* bare platinum(111) versus amorphous SiO2, OH coverage 4.1 nm⁻², initial uptake of MoCl5 after the inhibitor (dimethylamino)trimethylsilane (100 Pa; a full layer wherever it stays), 10 Pa precursor partial pressure: transition-state theory on rev-vdW-DF2//r2SCAN+rVV10 (no better than guessing on published processes) (remark: this method missed its lab check on sticking probabilities; first steps on ideal surfaces, not a film's selectivity; one patch of a glass that a learned potential made; the limits are for a further step that takes 1 s or no time; the slab has a lower form; this approach missed its lab check on selectivity; uptake on Pt(111) is rough) lower limit of log10 of the uptake rate on Pt(111) over that on SiO2 (250 °C) 13.8, upper limit of log10 of the uptake rate on Pt(111) over that on SiO2 (250 °C) 17.3